DFT-r2SCAN predicts that HfTiFe in Imma has an average QTAIM atomic volume of Hf of 17.2 Å^3, an average QTAIM atomic volume of Ti of 12.9 Å^3 and an average QTAIM atomic volume of Fe of 19.1 Å^3.